Relaxed structures from a DFT study of Ni at the Σ7 (111) twist grain boundary in fcc Cu

They can include metastable forms and reference structures, such as a clean host or a free molecule. Learned potentials proposed many of the starting structures, and made any amorphous part.

A periodic cell (Cu272Ni), relaxed in r2SCAN with the first 42 atoms held:
273
Lattice="10.0342 5.7932 0 -10.0342 5.7932 0 0.9193 1.8469 27.0566" pbc="T T T"
Cu -2.649 2.04 0.041
Cu -4.966 2.892 0.038
Cu 1.723 2.892 0.038
Cu -0.711 3.716 0.015
Cu 5.978 3.716 0.015
Cu -7.898 6.226 0.034
Cu -1.209 6.226 0.034
Cu 5.481 6.226 0.034
Cu -5.994 7.833 0.041
Cu 0.696 7.833 0.041
Cu -1.621 8.685 0.038
Cu 2.634 9.509 0.015
Cu -0.296 1.278 0.087
Cu -3.052 4.601 0.088
Cu 3.637 4.601 0.088
Cu -5.489 5.315 0.107
Cu 1.201 5.315 0.107
Cu 7.89 5.315 0.107
Cu -3.64 7.071 0.087
Cu 3.049 7.071 0.087
Cu 0.293 10.394 0.088
Cu 1.228 2.668 24.914
Cu -2.705 5.989 24.91
Cu 3.984 5.988 24.91
Cu -4.551 7.746 24.891
Cu 2.138 7.746 24.891
Cu 8.828 7.746 24.891
Cu -2.117 8.461 24.914
Cu 4.572 8.461 24.914
Cu 0.64 11.782 24.91
Cu 3.565 3.552 24.982
Cu -0.69 4.374 24.962
Cu -5.063 5.232 24.956
Cu 1.626 5.232 24.956
Cu -6.964 6.836 24.963
Cu -0.274 6.836 24.963
Cu 6.415 6.836 24.963
Cu 0.22 9.345 24.982
Cu 6.91 9.345 24.982
Cu -4.034 10.167 24.962
Cu 2.655 10.167 24.962
Cu -1.718 11.024 24.956
Cu 2.634 1.784 2.121
Cu 0.251 2.629 2.112
Cu -2.138 3.433 2.11
Cu 4.552 3.433 2.109
Cu -4.521 4.263 2.135
Cu 2.169 4.263 2.136
Cu -6.939 5.095 2.116
Cu -0.249 5.095 2.116
Cu 6.44 5.095 2.116
Cu -9.315 5.94 2.132
Cu -2.625 5.94 2.131
Cu 4.065 5.94 2.131
Cu -5.021 6.748 2.134
Cu 1.669 6.748 2.134
Cu 8.358 6.748 2.135
Cu -0.711 7.577 2.121
Cu 5.978 7.578 2.121
Cu -3.093 8.423 2.112
Cu 3.596 8.423 2.113
Cu 1.207 9.226 2.11
Cu -1.176 10.056 2.135
Cu 1.2 1.512 4.186
Cu -1.186 2.334 4.184
Cu -3.573 3.158 4.187
Cu 3.116 3.158 4.186
Cu -5.967 3.991 4.185
Cu 0.722 3.992 4.185
Cu -1.67 4.815 4.182
Cu 5.02 4.815 4.182
Cu -4.055 5.644 4.192
Cu 2.634 5.644 4.192
Cu 9.324 5.644 4.192
Cu -6.448 6.469 4.186
Cu 0.242 6.469 4.187
Cu 6.931 6.469 4.188
Cu -2.144 7.304 4.185
Cu 4.545 7.304 4.185
Cu -4.531 8.128 4.182
Cu 2.159 8.128 4.183
Cu -0.228 8.951 4.187
Cu -2.622 9.785 4.185
Cu 1.675 10.608 4.182
Cu 1.677 2.881 6.25
Cu -0.714 3.71 6.249
Cu 3.588 4.534 6.249
Cu -7.88 6.191 6.246
Cu -1.191 6.192 6.247
Cu 5.498 6.191 6.248
Cu -3.579 7.02 6.248
Cu 3.11 7.02 6.249
Cu -5.967 7.845 6.25
Cu -1.668 8.674 6.249
Cu 5.021 8.674 6.25
Cu -4.058 9.503 6.247
Cu 2.631 9.503 6.248
Cu 0.243 10.328 6.25
Cu -0.234 1.227 6.25
Cu -3.102 4.534 6.251
Cu -5.49 5.363 6.252
Cu 1.2 5.364 6.252
Cu 7.889 5.364 6.252
Cu 0.722 7.845 6.252
Cu 7.412 7.845 6.252
Cu 0.237 2.605 8.312
Cu -2.15 3.428 8.318
Cu 4.54 3.427 8.315
Cu -4.537 4.25 8.314
Cu 2.153 4.251 8.314
Cu -6.923 5.085 8.311
Cu -0.233 5.088 8.314
Cu 6.457 5.086 8.311
Cu -2.625 5.911 8.307
Cu 4.064 5.911 8.307
Cu -5.011 6.739 8.315
Cu 1.679 6.74 8.318
Cu 8.368 6.739 8.318
Cu -7.403 7.564 8.312
Cu -0.713 7.564 8.314
Cu 5.976 7.564 8.315
Cu -3.107 8.397 8.311
Cu 3.58 8.396 8.314
Cu 1.195 9.22 8.317
Cu -1.19 10.043 8.315
Cu 0.719 11.703 8.307
Cu 1.186 1.498 10.362
Cu -1.197 2.328 10.39
Cu -3.586 3.134 10.388
Cu 3.103 3.133 10.385
Cu 0.721 3.979 10.377
Cu -1.657 4.81 10.367
Cu 5.029 4.808 10.364
Cu -4.054 5.615 10.367
Cu 2.635 5.615 10.368
Cu -6.431 6.46 10.38
Cu 0.261 6.466 10.387
Cu 6.947 6.461 10.383
Cu -2.159 7.292 10.361
Cu 4.527 7.293 10.364
Cu -4.542 8.122 10.387
Cu 2.142 8.121 10.394
Cu -0.238 8.922 10.392
Cu -2.625 9.771 10.376
Cu 4.064 9.772 10.376
Cu 1.684 10.6 10.364
Cu -0.709 11.405 10.37
Cu -3.034 4.491 12.414
Cu 3.647 4.487 12.412
Cu -7.877 6.236 12.388
Cu 5.494 6.242 12.39
Cu -1.176 6.254 12.394
Cu 9.757 6.946 12.41
Cu -3.621 6.956 12.407
Cu 3.048 6.96 12.413
Cu 0.309 10.26 12.418
Cu 1.629 2.874 12.458
Cu -0.687 3.72 12.457
Cu -5.471 5.331 12.463
Cu 1.209 5.342 12.46
Cu 7.907 5.332 12.465
Cu -5.97 7.842 12.48
Ni 0.721 7.84 12.47
Cu 7.409 7.842 12.483
Cu -1.702 8.669 12.451
Cu 4.975 8.667 12.46
Cu -4.03 9.514 12.455
Cu 2.654 9.501 12.45
Cu 0.269 1.641 14.646
Cu 2.632 2.391 14.599
Cu -1.743 3.249 14.591
Cu 0.694 4.075 14.57
Cu -3.662 4.955 14.638
Cu 3.03 4.957 14.638
Cu -5.504 6.579 14.591
Cu 1.189 6.586 14.573
Cu 7.874 6.578 14.593
Cu -3.076 7.431 14.646
Cu 3.617 7.433 14.646
Cu -0.708 8.176 14.582
Cu 5.977 8.185 14.601
Cu -5.088 9.044 14.589
Cu 1.593 9.041 14.572
Cu -2.652 9.862 14.57
Cu 4.033 9.866 14.57
Cu -0.317 10.751 14.636
Cu -1.231 5.669 14.664
Cu 5.462 5.672 14.666
Cu 2.113 11.467 14.666
Cu -0.27 2.995 16.669
Cu 2.12 3.797 16.665
Cu -2.187 4.627 16.692
Cu 4.501 4.626 16.692
Cu -6.459 5.459 16.672
Cu 0.232 5.46 16.669
Cu 6.92 5.458 16.673
Cu -4.082 6.303 16.686
Cu 2.606 6.302 16.683
Cu 9.298 6.301 16.685
Cu -8.377 7.112 16.692
Cu -1.687 7.113 16.689
Cu 5.001 7.112 16.692
Cu -5.995 7.941 16.678
Cu 0.694 7.94 16.667
Cu 7.384 7.941 16.679
Cu -3.615 8.788 16.669
Cu 3.073 8.789 16.665
Cu -1.224 9.587 16.66
Cu 5.464 9.59 16.665
Cu 1.158 10.418 16.689
Cu 1.17 2.708 18.739
Cu -3.132 3.531 18.746
Cu 3.557 3.531 18.746
Cu -0.737 4.364 18.742
Cu 5.951 4.364 18.743
Cu -5.034 5.189 18.741
Cu 1.655 5.189 18.74
Cu -2.649 6.017 18.749
Cu 4.039 6.017 18.75
Cu -6.948 6.842 18.746
Cu -0.258 6.843 18.742
Cu 6.43 6.842 18.746
Cu -4.561 7.677 18.742
Cu 2.128 7.677 18.738
Cu 8.818 7.676 18.741
Cu -2.175 8.502 18.739
Cu 4.515 8.502 18.739
Cu 0.213 9.323 18.742
Cu 2.608 10.157 18.743
Cu -1.69 10.982 18.74
Cu 0.696 11.809 18.749
Cu -1.696 3.259 20.81
Cu 0.698 4.092 20.807
Cu -3.604 4.915 20.814
Cu 3.085 4.916 20.814
Cu -1.217 5.74 20.81
Cu 5.472 5.74 20.811
Cu -5.52 6.574 20.807
Cu 1.169 6.574 20.805
Cu 7.859 6.574 20.806
Cu -3.129 7.4 20.804
Cu 3.56 7.4 20.802
Cu 10.25 7.4 20.803
Cu -7.433 8.227 20.812
Cu -0.744 8.227 20.81
Cu 5.946 8.227 20.812
Cu -5.041 9.053 20.81
Cu 1.648 9.053 20.808
Cu -2.647 9.886 20.806
Cu 4.043 9.886 20.807
Cu -0.259 10.707 20.812
Cu 2.127 11.533 20.812
Cu -0.246 2.997 22.861
Cu 2.135 3.826 22.887
Cu -2.164 4.63 22.884
Cu 4.525 4.63 22.885
Cu 0.217 5.475 22.875
Cu 6.907 5.475 22.876
Cu -4.091 6.305 22.863
Cu 2.598 6.305 22.862
Cu -8.386 7.113 22.867
Cu -1.696 7.113 22.867
Cu 4.993 7.114 22.867
Cu -6.009 7.957 22.881
Cu 0.68 7.957 22.88
Cu 7.37 7.957 22.881
Cu -3.591 8.79 22.861
Cu 3.098 8.79 22.861
Cu -1.21 9.619 22.887
Cu 5.48 9.62 22.888
Cu 1.18 10.423 22.885
Cu 3.562 11.268 22.875
Cu -0.747 12.098 22.862

A periodic cell (Cu272Ni), relaxed in r2SCAN with the first 42 atoms held:
273
Lattice="10.0342 5.7932 0 -10.0342 5.7932 0 0.9193 1.8469 27.0566" pbc="T T T"
Cu -2.649 2.04 0.041
Cu -4.966 2.892 0.038
Cu 1.723 2.892 0.038
Cu -0.711 3.716 0.015
Cu 5.978 3.716 0.015
Cu -7.898 6.226 0.034
Cu -1.209 6.226 0.034
Cu 5.481 6.226 0.034
Cu -5.994 7.833 0.041
Cu 0.696 7.833 0.041
Cu -1.621 8.685 0.038
Cu 2.634 9.509 0.015
Cu -0.296 1.278 0.087
Cu -3.052 4.601 0.088
Cu 3.637 4.601 0.088
Cu -5.489 5.315 0.107
Cu 1.201 5.315 0.107
Cu 7.89 5.315 0.107
Cu -3.64 7.071 0.087
Cu 3.049 7.071 0.087
Cu 0.293 10.394 0.088
Cu 1.228 2.668 24.914
Cu -2.705 5.989 24.91
Cu 3.984 5.988 24.91
Cu -4.551 7.746 24.891
Cu 2.138 7.746 24.891
Cu 8.828 7.746 24.891
Cu -2.117 8.461 24.914
Cu 4.572 8.461 24.914
Cu 0.64 11.782 24.91
Cu 3.565 3.552 24.982
Cu -0.69 4.374 24.962
Cu -5.063 5.232 24.956
Cu 1.626 5.232 24.956
Cu -6.964 6.836 24.963
Cu -0.274 6.836 24.963
Cu 6.415 6.836 24.963
Cu 0.22 9.345 24.982
Cu 6.91 9.345 24.982
Cu -4.034 10.167 24.962
Cu 2.655 10.167 24.962
Cu -1.718 11.024 24.956
Cu 2.634 1.785 2.121
Cu 0.252 2.63 2.113
Cu -2.137 3.434 2.11
Cu 4.552 3.434 2.11
Cu -4.52 4.264 2.136
Cu 2.169 4.264 2.136
Cu -6.938 5.096 2.117
Cu -0.249 5.096 2.117
Cu 6.441 5.096 2.117
Cu -9.314 5.941 2.132
Cu -2.625 5.941 2.131
Cu 4.065 5.941 2.132
Cu -5.02 6.749 2.134
Cu 1.669 6.748 2.134
Cu 8.359 6.749 2.135
Cu -0.711 7.578 2.121
Cu 5.979 7.578 2.121
Cu -3.093 8.424 2.113
Cu 3.596 8.423 2.113
Cu 1.208 9.227 2.11
Cu -1.175 10.057 2.136
Cu 1.201 1.513 4.186
Cu -1.185 2.336 4.183
Cu -3.572 3.159 4.187
Cu 3.117 3.159 4.187
Cu -5.966 3.993 4.185
Cu 0.723 3.993 4.186
Cu -1.669 4.817 4.182
Cu 5.02 4.817 4.183
Cu -4.054 5.646 4.193
Cu 2.635 5.646 4.193
Cu 9.325 5.646 4.193
Cu -6.447 6.471 4.188
Cu 0.243 6.471 4.188
Cu 6.932 6.471 4.188
Cu -2.144 7.306 4.186
Cu 4.546 7.306 4.186
Cu -4.53 8.129 4.183
Cu 2.16 8.129 4.184
Cu -0.227 8.953 4.187
Cu -2.621 9.787 4.186
Cu 1.676 10.61 4.183
Cu -0.233 1.23 6.25
Cu 1.678 2.883 6.25
Cu -0.712 3.712 6.249
Cu -7.879 6.194 6.248
Cu -1.19 6.194 6.248
Cu 5.5 6.194 6.247
Cu -3.578 7.023 6.25
Cu -4.057 9.505 6.249
Cu 2.632 9.505 6.249
Cu -3.101 4.537 6.25
Cu 3.589 4.536 6.251
Cu -5.489 5.366 6.252
Cu 1.201 5.367 6.253
Cu 7.89 5.366 6.253
Cu 3.112 7.023 6.25
Cu -5.966 7.848 6.252
Cu 0.723 7.848 6.252
Cu 7.413 7.848 6.251
Cu -1.667 8.677 6.25
Cu 5.023 8.676 6.251
Cu 0.244 10.33 6.251
Cu 0.239 2.607 8.314
Cu -2.149 3.43 8.317
Cu 4.541 3.43 8.318
Cu -4.535 4.254 8.315
Cu 2.154 4.254 8.315
Cu -6.921 5.089 8.312
Cu -0.232 5.09 8.313
Cu 6.458 5.089 8.313
Cu -2.625 5.914 8.307
Cu 4.066 5.913 8.308
Cu -5.01 6.743 8.318
Cu 1.68 6.743 8.319
Cu 8.37 6.743 8.317
Cu -7.401 7.567 8.315
Cu -0.712 7.566 8.316
Cu 5.978 7.566 8.315
Cu -3.106 8.4 8.313
Cu 3.583 8.4 8.314
Cu 1.196 9.224 8.318
Cu -1.19 10.047 8.316
Cu 0.721 11.707 8.308
Cu 1.187 1.503 10.365
Cu -1.196 2.333 10.39
Cu -3.586 3.136 10.388
Cu 3.104 3.137 10.389
Cu 0.722 3.983 10.38
Cu -1.659 4.81 10.365
Cu 5.031 4.811 10.367
Cu -4.054 5.618 10.369
Cu 2.636 5.618 10.369
Cu -6.43 6.463 10.383
Cu 0.261 6.464 10.385
Cu 6.95 6.463 10.383
Cu -2.159 7.296 10.364
Cu 4.532 7.296 10.363
Cu -4.54 8.125 10.39
Cu 2.148 8.126 10.393
Cu -0.241 8.929 10.391
Cu -2.623 9.774 10.38
Cu 4.065 9.775 10.38
Cu 1.686 10.604 10.366
Cu -0.709 11.412 10.368
Cu -3.039 4.488 12.415
Cu 3.652 4.489 12.417
Cu -7.877 6.244 12.392
Cu -1.187 6.242 12.388
Cu 5.503 6.244 12.391
Cu -3.624 6.956 12.412
Cu 3.067 6.957 12.409
Cu 9.755 6.957 12.411
Cu 0.306 10.283 12.414
Cu 1.63 2.877 12.462
Cu -0.686 3.726 12.458
Cu -5.47 5.334 12.468
Cu 1.222 5.338 12.473
Cu 7.911 5.333 12.467
Cu -5.969 7.845 12.484
Cu 0.721 7.845 12.491
Cu 7.41 7.845 12.483
Cu -1.714 8.665 12.468
Cu 4.973 8.669 12.461
Cu -4.03 9.517 12.459
Cu 2.655 9.519 12.464
Cu 0.27 1.642 14.648
Cu 2.632 2.394 14.603
Cu -1.744 3.254 14.591
Cu 0.69 4.076 14.576
Cu -3.661 4.959 14.639
Cu 3.026 4.962 14.639
Cu -5.505 6.581 14.595
Cu 1.18 6.587 14.608
Cu 7.876 6.582 14.593
Cu -3.072 7.436 14.648
Cu 3.616 7.434 14.646
Cu -0.706 8.189 14.615
Cu 5.977 8.186 14.601
Cu -5.088 9.046 14.593
Cu 1.601 9.039 14.606
Cu -2.651 9.869 14.575
Cu 4.037 9.866 14.575
Cu -0.315 10.753 14.638
Cu -1.231 5.675 14.665
Cu 5.46 5.674 14.666
Cu 2.113 11.464 14.667
Cu -0.269 3 16.671
Cu 2.119 3.801 16.667
Cu -2.188 4.63 16.692
Cu 4.499 4.63 16.693
Cu -6.46 5.459 16.675
Cu 0.232 5.474 16.675
Cu 6.923 5.46 16.674
Cu -4.079 6.307 16.687
Cu 2.598 6.313 16.687
Cu 9.299 6.304 16.686
Cu -8.377 7.111 16.693
Cu -1.676 7.12 16.692
Cu 5.001 7.114 16.692
Cu -5.995 7.943 16.68
Ni 0.695 7.944 16.681
Cu 7.385 7.944 16.678
Cu -3.613 8.79 16.671
Cu 3.064 8.784 16.671
Cu -1.214 9.586 16.667
Cu 5.462 9.591 16.666
Cu 1.155 10.408 16.692
Cu 1.17 2.709 18.74
Cu -3.131 3.533 18.746
Cu 3.557 3.532 18.747
Cu -0.737 4.367 18.742
Cu 5.951 4.366 18.744
Cu -5.034 5.191 18.741
Cu 1.655 5.19 18.742
Cu -2.648 6.02 18.748
Cu 4.037 6.019 18.748
Cu -6.947 6.843 18.747
Cu -0.254 6.849 18.737
Cu 6.431 6.844 18.746
Cu -4.561 7.679 18.743
Cu 2.122 7.679 18.734
Cu 8.819 7.678 18.742
Cu -2.175 8.504 18.741
Cu 4.513 8.503 18.739
Cu 0.215 9.319 18.737
Cu 2.608 10.158 18.744
Cu -1.689 10.982 18.74
Cu 0.697 11.809 18.748
Cu -1.695 3.26 20.809
Cu 0.698 4.093 20.806
Cu -3.603 4.917 20.813
Cu 3.085 4.917 20.813
Cu -1.215 5.742 20.808
Cu 5.471 5.741 20.811
Cu -5.52 6.575 20.808
Cu 1.169 6.575 20.805
Cu 7.859 6.574 20.807
Cu -3.128 7.401 20.804
Cu 3.558 7.401 20.801
Cu 10.25 7.399 20.803
Cu -7.433 8.227 20.813
Cu -0.744 8.227 20.809
Cu 5.946 8.229 20.811
Cu -5.041 9.054 20.811
Cu 1.648 9.053 20.808
Cu -2.647 9.886 20.806
Cu 4.043 9.887 20.806
Cu -0.259 10.707 20.81
Cu 2.127 11.533 20.811
Cu -0.247 2.997 22.86
Cu 2.135 3.827 22.888
Cu -2.164 4.63 22.884
Cu 4.525 4.631 22.885
Cu 0.217 5.475 22.875
Cu 6.906 5.475 22.875
Cu -4.091 6.305 22.863
Cu 2.597 6.305 22.862
Cu -8.386 7.113 22.867
Cu -1.696 7.114 22.866
Cu 4.992 7.114 22.867
Cu -6.01 7.958 22.881
Cu 0.68 7.957 22.879
Cu 7.369 7.958 22.88
Cu -3.592 8.79 22.861
Cu 3.098 8.79 22.86
Cu -1.21 9.619 22.886
Cu 5.48 9.62 22.887
Cu 1.18 10.423 22.884
Cu 3.562 11.269 22.876
Cu -0.747 12.097 22.862

A periodic cell (Cu272Ni), relaxed in r2SCAN with the first 42 atoms held:
273
Lattice="10.0342 5.7932 0 -10.0342 5.7932 0 0.9193 1.8469 27.0566" pbc="T T T"
Cu -2.649 2.04 0.041
Cu -4.966 2.892 0.038
Cu 1.723 2.892 0.038
Cu -0.711 3.716 0.015
Cu 5.978 3.716 0.015
Cu -7.898 6.226 0.034
Cu -1.209 6.226 0.034
Cu 5.481 6.226 0.034
Cu -5.994 7.833 0.041
Cu 0.696 7.833 0.041
Cu -1.621 8.685 0.038
Cu 2.634 9.509 0.015
Cu -0.296 1.278 0.087
Cu -3.052 4.601 0.088
Cu 3.637 4.601 0.088
Cu -5.489 5.315 0.107
Cu 1.201 5.315 0.107
Cu 7.89 5.315 0.107
Cu -3.64 7.071 0.087
Cu 3.049 7.071 0.087
Cu 0.293 10.394 0.088
Cu 1.228 2.668 24.914
Cu -2.705 5.989 24.91
Cu 3.984 5.988 24.91
Cu -4.551 7.746 24.891
Cu 2.138 7.746 24.891
Cu 8.828 7.746 24.891
Cu -2.117 8.461 24.914
Cu 4.572 8.461 24.914
Cu 0.64 11.782 24.91
Cu 3.565 3.552 24.982
Cu -0.69 4.374 24.962
Cu -5.063 5.232 24.956
Cu 1.626 5.232 24.956
Cu -6.964 6.836 24.963
Cu -0.274 6.836 24.963
Cu 6.415 6.836 24.963
Cu 0.22 9.345 24.982
Cu 6.91 9.345 24.982
Cu -4.034 10.167 24.962
Cu 2.655 10.167 24.962
Cu -1.718 11.024 24.956
Cu 2.634 1.785 2.121
Cu 0.252 2.63 2.112
Cu -2.137 3.434 2.11
Cu 4.552 3.433 2.11
Cu -4.52 4.264 2.136
Cu 2.17 4.264 2.136
Cu -6.938 5.096 2.117
Cu -0.248 5.096 2.117
Cu 6.441 5.096 2.116
Cu -9.314 5.941 2.132
Cu -2.624 5.941 2.131
Cu 4.065 5.941 2.131
Cu -5.02 6.749 2.134
Cu 1.67 6.749 2.135
Cu 8.359 6.749 2.135
Cu -0.71 7.578 2.121
Cu 5.979 7.578 2.121
Cu -3.093 8.424 2.112
Cu 3.597 8.424 2.112
Cu 1.208 9.226 2.11
Cu -1.175 10.057 2.136
Cu 1.202 1.513 4.186
Cu -1.184 2.336 4.184
Cu -3.572 3.159 4.187
Cu 3.118 3.159 4.187
Cu -5.965 3.993 4.186
Cu 0.724 3.993 4.185
Cu -1.668 4.817 4.183
Cu 5.021 4.817 4.182
Cu -4.054 5.646 4.192
Cu 2.636 5.646 4.193
Cu 9.326 5.646 4.193
Cu -6.446 6.471 4.188
Cu 0.243 6.471 4.188
Cu 6.933 6.471 4.188
Cu -2.143 7.306 4.185
Cu 4.546 7.306 4.185
Cu -4.529 8.129 4.183
Cu 2.16 8.129 4.183
Cu -0.227 8.953 4.187
Cu -2.621 9.787 4.185
Cu 1.676 10.61 4.183
Cu -0.711 3.712 6.249
Cu -3.1 4.536 6.25
Cu 3.59 4.537 6.25
Cu -7.878 6.193 6.248
Cu -1.189 6.194 6.248
Cu 5.5 6.193 6.247
Cu -3.577 7.023 6.249
Cu 5.024 8.676 6.25
Cu -4.056 9.505 6.248
Cu 2.633 9.505 6.249
Cu -0.232 1.229 6.25
Cu 1.679 2.883 6.251
Cu -5.488 5.366 6.253
Cu 1.202 5.366 6.252
Cu 7.891 5.366 6.252
Cu 3.113 7.023 6.25
Cu -5.965 7.847 6.252
Cu 0.724 7.848 6.251
Cu 7.414 7.847 6.251
Cu -1.666 8.676 6.25
Cu 0.245 10.33 6.251
Cu 0.241 2.607 8.314
Cu -2.148 3.43 8.317
Cu 4.543 3.43 8.317
Cu -4.534 4.253 8.315
Cu 2.156 4.254 8.315
Cu -6.92 5.088 8.315
Cu -0.23 5.089 8.312
Cu 6.459 5.089 8.311
Cu -2.623 5.913 8.307
Cu 4.067 5.913 8.308
Cu -5.008 6.743 8.317
Cu 1.682 6.743 8.317
Cu 8.371 6.743 8.317
Cu -7.4 7.566 8.315
Cu -0.711 7.567 8.315
Cu 5.979 7.566 8.315
Cu -3.105 8.4 8.313
Cu 3.585 8.4 8.313
Cu 1.198 9.224 8.319
Cu -1.189 10.047 8.315
Cu 0.722 11.706 8.309
Cu 1.19 1.502 10.366
Cu -1.195 2.332 10.389
Cu -3.584 3.136 10.388
Cu 3.106 3.136 10.388
Cu 0.723 3.981 10.379
Cu -1.657 4.811 10.365
Cu 5.033 4.81 10.365
Cu -4.053 5.617 10.368
Cu 2.638 5.619 10.369
Cu -6.428 6.463 10.383
Cu 0.263 6.464 10.382
Cu 6.952 6.463 10.382
Cu -2.156 7.295 10.362
Cu 4.533 7.295 10.363
Cu -4.54 8.124 10.391
Cu 2.15 8.125 10.391
Cu -0.239 8.931 10.39
Cu -2.623 9.775 10.378
Cu 4.066 9.774 10.38
Cu 1.687 10.604 10.371
Cu -0.707 11.411 10.369
Cu -3.035 4.488 12.415
Cu 3.654 4.488 12.415
Cu -7.871 6.244 12.399
Cu -1.183 6.244 12.39
Cu 5.505 6.243 12.389
Cu -3.621 6.955 12.409
Cu 3.068 6.957 12.412
Cu 9.757 6.958 12.409
Cu 0.306 10.283 12.422
Cu 1.631 2.875 12.462
Cu -0.685 3.724 12.457
Cu -5.467 5.333 12.466
Cu 1.223 5.335 12.467
Cu 7.913 5.334 12.468
Cu -5.967 7.844 12.486
Cu 0.723 7.846 12.485
Cu 7.412 7.844 12.484
Cu -1.714 8.668 12.46
Cu 4.975 8.668 12.461
Cu -4.029 9.517 12.459
Cu 2.658 9.515 12.463
Cu 0.268 1.645 14.646
Cu 2.63 2.392 14.603
Cu -1.744 3.254 14.591
Cu 0.691 4.077 14.574
Cu -3.663 4.959 14.638
Cu 3.028 4.961 14.639
Cu -5.509 6.579 14.594
Cu 1.182 6.585 14.595
Cu 7.878 6.581 14.594
Cu -3.079 7.437 14.647
Cu 3.611 7.439 14.649
Cu -0.716 8.187 14.602
Cu 5.977 8.186 14.602
Cu -5.089 9.047 14.593
Cu 1.595 9.055 14.605
Cu -2.65 9.869 14.575
Cu 4.035 9.869 14.573
Cu -1.233 5.677 14.666
Cu 5.459 5.676 14.667
Cu -0.307 10.751 14.653
Cu 2.106 11.465 14.679
Cu -0.27 2.997 16.67
Cu 2.119 3.797 16.666
Cu -2.19 4.629 16.693
Cu 4.5 4.629 16.694
Cu -6.472 5.457 16.676
Cu 0.229 5.466 16.674
Cu 6.92 5.462 16.675
Cu -4.087 6.305 16.686
Cu 2.605 6.308 16.688
Cu 9.305 6.299 16.689
Cu -8.381 7.103 16.693
Cu -1.688 7.118 16.692
Cu 4.999 7.117 16.693
Cu -5.997 7.942 16.68
Cu 7.385 7.942 16.679
Cu 0.695 7.958 16.68
Cu -3.613 8.792 16.671
Cu 3.063 8.798 16.67
Cu -1.214 9.599 16.669
Cu 5.462 9.593 16.665
Ni 1.156 10.423 16.697
Cu 1.17 2.708 18.739
Cu -3.134 3.532 18.746
Cu 3.557 3.532 18.747
Cu -0.739 4.366 18.743
Cu 5.95 4.367 18.744
Cu -5.038 5.191 18.74
Cu 1.653 5.191 18.741
Cu -2.65 6.019 18.749
Cu -6.948 6.844 18.747
Cu -0.259 6.846 18.745
Cu 6.429 6.845 18.747
Cu -4.561 7.679 18.742
Cu 2.127 7.678 18.743
Cu 8.818 7.677 18.742
Cu -2.174 8.506 18.74
Cu 4.511 8.504 18.739
Cu 0.215 9.331 18.739
Cu 2.599 10.159 18.734
Cu -1.692 10.985 18.743
Cu 0.697 11.805 18.74
Cu 4.038 6.018 18.75
Cu -1.697 3.26 20.81
Cu 0.697 4.092 20.806
Cu -3.605 4.917 20.813
Cu 3.084 4.916 20.814
Cu -1.218 5.741 20.81
Cu 5.471 5.741 20.812
Cu -5.521 6.576 20.807
Cu 1.169 6.574 20.807
Cu 7.857 6.575 20.807
Cu -3.129 7.401 20.803
Cu 3.559 7.401 20.804
Cu 10.249 7.398 20.8
Cu -7.434 8.227 20.812
Cu -0.743 8.229 20.809
Cu 5.944 8.229 20.812
Cu -5.041 9.054 20.811
Cu 1.647 9.054 20.808
Cu -2.647 9.887 20.807
Cu 4.04 9.888 20.804
Cu -0.26 10.709 20.811
Cu 2.126 11.533 20.809
Cu -0.247 2.996 22.86
Cu 2.135 3.826 22.887
Cu -2.165 4.63 22.885
Cu 4.525 4.63 22.885
Cu 0.217 5.475 22.875
Cu 6.906 5.476 22.876
Cu -4.092 6.305 22.862
Cu 2.597 6.305 22.863
Cu -8.387 7.113 22.866
Cu -1.696 7.114 22.867
Cu 4.992 7.114 22.867
Cu -6.01 7.958 22.881
Cu 0.68 7.958 22.88
Cu 7.369 7.958 22.88
Cu -3.591 8.79 22.861
Cu 3.097 8.791 22.86
Cu -1.21 9.62 22.887
Cu 5.479 9.621 22.887
Cu 1.18 10.423 22.884
Cu 3.561 11.269 22.875
Cu -0.747 12.098 22.862
